First-principles data

1. GeSiO4 in Pmn21, (100) surface, 7.0 Å film: PBE (remark: doubtful: it includes the strain energy of another functional's geometry) surface energy σ 2.21 J m-2
2. Ca4PSbO(100) surface in I4mm, t_film = 9.1 Å: PBEsol surface energy σ 0.82 J m-2
3. CoW(11-20) surface in P-6m2, t_film = 8.1 Å: PBEsol surface energy σ 3.01 J m-2
4. TiSi in Cmmm, (010) surface, 6.2 Å film: r2SCAN surface energy σ 1.15 J m-2
5. AuPt3(111) surface in Pm-3m, t_film = 4.6 Å: EAM (force field) surface energy σ 1.69 J m-2
6. TaNbAl6 in C2/m, (010) surface, 7.7 Å film: PET-OMat-S (machine-learned potential) surface energy σ 1.92 J m-2
7. CdPbTe2(11-20) surface in R-3m, t_film = 4.4 Å: LDA (remark: doubtful: it includes the strain energy of another functional's geometry) surface energy σ 0.27 J m-2
8. Mo2N in R-3m, (10-11) surface, 12.3 Å film: rVV10 (remark: doubtful: it includes the strain energy of another functional's geometry) surface energy σ 2.56 J m-2
9. zinc-blende ZnS(110) surface, t_film = 3.8 Å: PBEsol+D3 (remark: doubtful: it includes the strain energy of another functional's geometry) surface energy σ 0.64 J m-2
10. ZrHfSiGe(100) surface in Pmn21, t_film = 5.7 Å: PBE (remark: doubtful: it includes the strain energy of another functional's geometry) surface energy σ 1.63 J m-2
11. PtPdF6(11-20) surface in R-3, t_film = 7.9 Å: PET-MAD-S 1.6 (machine-learned potential) surface energy σ 0.71 J m-2
12. AlIn2Sb3(100) surface in I-4m2, t_film = 4.5 Å: SevenNet-0 (machine-learned potential) surface energy σ 0.30 J m-2
13. NbPSe in Immm, (001) surface, 12.4 Å film: r2SCAN surface energy σ 1.05 J m-2
14. Al2Li3(0001) surface in R-3m, t_film = 14.1 Å: PET-OMat-S (machine-learned potential) surface energy σ 1.80 J m-2
15. zinc-blende boron nitride(110) surface, t_film = 7.7 Å: WC (remark: doubtful: it includes the strain energy of another functional's geometry) surface energy σ 3.14 J m-2
16. nickel(001) surface, t_film = 5.3 Å: r2SCAN surface energy σ 2.60 J m-2 [experimental value: Ni (Fm-3m): mean surface energy = 1.73 J/m²]
17. LaLi3CSe(11-20) surface in P3m1, t_film = 6.1 Å: AM05 (remark: doubtful: it includes the strain energy of another functional's geometry) surface energy σ 0.84 J m-2
18. GeSc2SeTe3(010) surface in Imm2, t_film = 8.7 Å: PET-MAD-S 1.6 (machine-learned potential) surface energy σ 0.29 J m-2
19. SnTiO4(010) surface in Cmmm, t_film = 10.1 Å: rev-vdW-DF2 (remark: doubtful: it includes the strain energy of another functional's geometry) surface energy σ 1.02 J m-2
20. dicesium tin hexaiodide double perovskite(111) surface, t_film = 13.3 Å: PBEsol surface energy σ 0.06 J m-2
21. Ga3In2N2As3(100) surface in Imm2, t_film = 7.8 Å: PBE surface energy σ 0.48 J m-2
22. Sc2CS(11-20) surface in P3m1, t_film = 5.7 Å: PBE surface energy σ 0.86 J m-2
23. Ag3Sb in Pmmn, (100) surface, 4.9 Å film: PET-OMat-S (machine-learned potential) surface energy σ 0.45 J m-2
24. Ti2ZrN3(100) surface in C2/m, t_film = 19.6 Å: PET-OMat-S (machine-learned potential) surface energy σ 0.92 J m-2
25. LiSbTe2(10-10) surface in P-3m1, t_film = 14.8 Å: PBE (remark: doubtful: it includes the strain energy of another functional's geometry) surface energy σ 0.24 J m-2
26. Ga2Sc2Li(100) surface in P4/mbm, t_film = 10.3 Å: PBE surface energy σ 1.35 J m-2
27. B1 zinc monoxide(001) surface, t_film = 4.3 Å: rSCAN (remark: doubtful: it includes the strain energy of another functional's geometry) surface energy σ 0.85 J m-2
28. rutile vanadium(IV) oxide(100) surface, t_film = 9.1 Å: PET-OMat-S (machine-learned potential) surface energy σ 1.03 J m-2
29. Mn2PAs(010) surface in Pmc21, t_film = 17.7 Å: AM05 (remark: doubtful: it includes the strain energy of another functional's geometry) surface energy σ 2.26 J m-2
30. MnP-type vanadium monoarsenide(001) surface, t_film = 9.4 Å: MACE-MPA-0 (machine-learned potential) surface energy σ 1.40 J m-2
31. In2ScAlAs4 in P3m1, (11-20) surface, 8.4 Å film: LDA (remark: doubtful: it includes the strain energy of another functional's geometry) surface energy σ 0.67 J m-2
32. ZnReHf2(110) surface in Fm-3m, t_film = 6.9 Å: PBEsol surface energy σ 2.10 J m-2